Crystal & Space group & Case & Functional & Formation energy [eV] \\
\hline
AsScSeY & R3m & neutral Y vacancy, relative to the pure elements, supercell of 52 atoms & PET-OMat-S (machine-learned potential) & 2.5 \\